First-principles data

In the lab, KNO2 (Cm) shows a formation enthalpy of -370.2 kJ/mol (monoclinic, 298 K). At the DFT (LDA) level, monoclinic potassium nitrite (KNO₂) (Cm) shows a formation energy of -1.29 eV per atom.
According to MACE-MPA-0 (machine-learned potential), tetragonal PdCuAsSe (P4/nmm) has a formation energy of -0.07 eV per atom.
At the DFT (r2SCAN) level, MgLaY (I4mm) shows a formation energy of -0.07 eV per atom.
According to RPA@r2SCAN, CuRh3Al4 (Im-3m) has a formation energy of -0.85 eV per atom.
According to SevenNet-l3i5+D3(BJ) (machine-learned potential), tetragonal K₂TlPO₄ (I-42m) has a formation energy of -2.00 eV per atom.
At the DFT (LDA) level, In6Sb3Te2Se (C2/m) (remark: doubtful: it includes the strain energy of another functional's geometry) shows a formation energy of -0.19 eV per atom.
Experimentally, BaSiO3 (P212121) has a formation enthalpy of -1618 kJ/mol, or -3.3539 eV/atom (298 K). According to MACE-MPA-0 (machine-learned potential), BaSiO3 (P212121) has a formation energy of -3.13 eV per atom.
At the SCAN level, AuAlS2 (R-3m) (remark: doubtful: it includes the strain energy of another functional's geometry) shows a formation energy of -0.89 eV per atom.
At the AM05 level, cubic PtPdAl₂ (Fm-3m) shows a formation energy of -0.93 eV per atom.
According to MACE-MPA-0 (machine-learned potential), trigonal Hf₂SnZrSe₈ (P3m1) (remark: doubtful: it includes the strain energy of another functional's geometry) has a formation energy of -1.09 eV per atom.
At the WC level, V6PdSb (Pm-3) (remark: doubtful: it includes the strain energy of another functional's geometry) shows a formation energy of -0.11 eV per atom.
According to hybrid DFT (HSE06), orthorhombic HfMoSi (Ima2) (remark: doubtful: it includes the strain energy of another functional's geometry) has a formation energy of -0.56 eV per atom.
At the PET-MAD-S 1.6 (machine-learned potential) level, orthorhombic Zr₄ZnAg₃In₄ (Imm2) shows a formation energy of -0.27 eV per atom.
At the DFT (PBEsol) level, FeNiCo2Ge8 (Immm) shows a formation energy of -0.10 eV per atom.
According to WC, tetragonal NbRh₃Ga₂ (P4/mmm) (remark: doubtful: it includes the strain energy of another functional's geometry) has a formation energy of -0.66 eV per atom.
According to DFT (PBEsol), tetragonal TaCu₂Al (P4mm) has a formation energy of -0.13 eV per atom.
According to hybrid DFT (HSE06), Ga2Al2BP5 (R3m) has a formation energy of -0.42 eV per atom.
At the DFT (LDA) level, tetragonal Na₃Hg₂In₃Te₈ (P-4) (remark: doubtful: it includes the strain energy of another functional's geometry) shows a formation energy of -0.39 eV per atom.
According to vdW-DF-cx, monoclinic HfSnZrSe₅Te (Cm) has a formation energy of -0.96 eV per atom.
At the DFT (r2SCAN) level, chalcopyrite silver aluminum sulfide shows a formation energy of -0.92 eV per atom.
In experiments on Nb2N (hexagonal, P63/mmc), the formation enthalpy is -253.3 kJ/mol. At the DFT (r2SCAN) level, Nb2N (R-3m) shows a formation energy of -0.85 eV per atom.
According to SCAN+rVV10, monoclinic Ge₃S₅Se (Cm) (remark: doubtful: it includes the strain energy of another functional's geometry) has a formation energy of -0.28 eV per atom.
According to r2SCAN+rVV10, rhombohedral MgTl₂O₂ (R-3m) has a formation energy of -1.55 eV per atom.
According to DFT (PBEsol), Ta2Al3Co3 (C222) has a formation energy of -0.15 eV per atom.
According to r2SCAN+SOC, monoclinic Rb₂AcLaSe₄ (P2/m) has a formation energy of -2.10 eV per atom.
At the r2SCAN+D3(BJ) level, trigonal PtZr₃SSe₇ (P3m1) shows a formation energy of -1.33 eV per atom.
According to PET-OMat-S (machine-learned potential), orthorhombic Zr₂AuGa (Pmmm) has a formation energy of -0.53 eV per atom.
At the DFT (r2SCAN) level, monoclinic CsRb₂Bi₃Te₂SSe₃ (Cm) shows a formation energy of -0.83 eV per atom.
At the DFT (LDA) level, orthorhombic TiCrSi₄C₆ (Pmm2) (remark: doubtful) shows a formation energy of -0.02 eV per atom.
At the DFT (LDA) level, PtGe2 (Pnnm) shows a formation energy of -0.39 eV per atom.
At the DFT (r2SCAN) level, cubic Hg₃ZnS₄ (P-43m) shows a formation energy of -0.41 eV per atom.
At the DFT (PBEsol) level, BaZrTe3 (Cmmm) shows a formation energy of -1.11 eV per atom.